DFT results

Crystal  Symmetry  Method  Result
Y$_{2}$Rh$_{2}$Cu  C2/c  r2SCAN meta-GGA  states at the Fermi level per eV per atom of its element (Y 4d) 0.42; states at the Fermi level per eV per atom of its element (Rh 4d) 0.34; states at the Fermi level per eV per atom of its element (Cu 3d) 0.14
PmBr2F  R3m  r2SCAN+rVV10  hole mass (in the ab plane) 2.9 m_e; hole mass (along c) 0.50 m_e
barium aluminum tantalate  R-3m  r2SCAN meta-GGA  bulk over shear modulus 1.99; longitudinal sound speed 5.76 km/s; transverse sound speed 3.16 km/s; mean sound speed 3.52 km/s; Debye temperature 441 K; minimum lattice thermal conductivity 1.2 W/(m K)
HfZr$_{6}$Rh$_{2}$  C2/m  r2SCAN meta-GGA  width of hyperbolic range 0.00 eV; mean interband ε2 from 800 to 2500 nm 52
Sr3Ag4Si4  Immm  r2SCAN meta-GGA  bulk modulus 64 GPa
Cu$_{3}$Au$_{4}$Al$_{2}$  C2/m  r2SCAN meta-GGA  resistivity times mean free path along worst axis 11.8 ×10⁻¹⁶ Ω m²
Pt$_{2}$Cu$_{3}$Zn$_{4}$  C2/m  r2SCAN meta-GGA  permittivity at 633 nm (ε1) -15; permittivity at 633 nm (ε2) 9.3
Ra$_{3}$TcO$_{6}$  C2/m  r2SCAN shifted to the HSE06 gap  refractive index at 589 nm (at 36° from a) 2.09; refractive index at 589 nm (at 46° from b) 2.28; refractive index at 589 nm (at 43° from c) 2.39
Gd$_{2}$HgO$_{4}$  C2/m  HSE06 hybrid DFT  calculated least direct gap 3.78 eV; calculated band gap with spin-orbit coupling 3.71 eV
Sc$_{2}$ZrSnC  P4/mmm  r2SCAN meta-GGA  volume 18.6 Å³/atom
VCo$_{2}$Ga$_{3}$  P4/mmm  r2SCAN meta-GGA  volume 12.6 Å³/atom
SrNi$_{2}$IrGa$_{4}$  R-3m  r2SCAN meta-GGA  colour CIELAB (L*) 76; colour CIELAB (a*) 3; colour CIELAB (b*) 7; colour CIELAB (C*) 8